Task: estimate the PBEsol result for a nanosheet of MoSeTe (biaxially strained in plane by -0.75%) (remark: doubtful).
Answer: electron affinity (EA) 4.79 eV

Q: What does PBE give for a nanosheet of BeSiCSe (remark: doubtful)?
A: The electron affinity (EA) is 4.30 eV.

Q: What does HSE06@PBE give for a nanosheet of gallium(II) sulfide?
A: The electron affinity (EA) is 3.24 eV.

Q: What does HSE06@PBE give for a nanosheet of ordered W0.5Mo0.5O3 (biaxially strained in plane by -0.8%) (remark: doubtful)?
A: The electron affinity (EA) is 6.52 eV.

Q: What does LDA give for a sheet of MoS2 (+3.6% biaxial strain in its plane)?
A: The electron affinity (EA) is 4.77 eV.

Q: What does WC give for a nanosheet of lead sulfide?
A: The electron affinity (EA) is 2.92 eV.

Q: What does PBEsol give for a nanosheet of antimony selenide?
A: The electron affinity (EA) is 4.45 eV.

Q: What does PBE give for a nanosheet of GeBi2STe3 (remark: doubtful)?
A: The electron affinity (EA) is 5.25 eV.

Q: What does MS2 give for a nanosheet of W2Mo2S5Se3 (remark: doubtful)?
A: The electron affinity (EA) is 3.83 eV.

Q: What does HSE06@PBE give for a nanosheet of aluminum monosulfide?
A: The electron affinity (EA) is 3.70 eV.

Task: estimate the PBE result for a sheet of TlGaSe2 (remark: doubtful).
Answer: electron affinity (EA) 4.31 eV

Q: What does HSE06 give for a sheet of ZrSnSe4 (-1.5% biaxial strain in its plane)?
A: The electron affinity (EA) is 6.03 eV.

Task: estimate the PBE result for a sheet of NaBiCl4.
Answer: electron affinity (EA) 4.67 eV

Task: estimate the r²SCAN+D3(BJ) result for a sheet of Ga6Te3Se2S (+3% biaxial strain in its plane) (remark: doubtful).
Answer: electron affinity (EA) 4.35 eV

Q: What does LDA give for a nanosheet of Sn2PtSSe5 (biaxially strained in plane by +1.5%) (remark: doubtful)?
A: The electron affinity (EA) is 5.03 eV.

Task: estimate the PBE result for a nanosheet of WTeSe (using the WTeS cell parameters).
Answer: electron affinity (EA) 3.42 eV

Q: What does MS2 give for a sheet of Y2Se3?
A: The electron affinity (EA) is 4.56 eV.

Task: estimate the WC result for a nanosheet of GST124.
Answer: electron affinity (EA) 4.10 eV

Q: What does PBEsol give for a nanosheet of ordered MoSe0.5Te1.5 (uniaxial Δa/a0 = +0.5%, with a the shortest lattice vector) (remark: doubtful)?
A: The electron affinity (EA) is 4.01 eV.

Q: What does LDA give for a nanosheet of HfZrSn2Se8?
A: The electron affinity (EA) is 5.53 eV.

Q: What does PBEsol+D3(BJ) give for a nanosheet of indium monoselenide?
A: The electron affinity (EA) is 4.20 eV.

Q: What does PBEsol give for a nanosheet of ordered MoS0.5Se1.5 (uniaxially strained by +3.2% along a shortest lattice vector, transverse dimensions unchanged) (remark: doubtful)?
A: The electron affinity (EA) is 3.95 eV.

Task: estimate the PBEsol result for a sheet of CrOF.
Answer: electron affinity (EA) 5.16 eV

Q: What does LDA give for a nanosheet of ordered Sn0.5Ge0.5Te?
A: The electron affinity (EA) is 4.04 eV.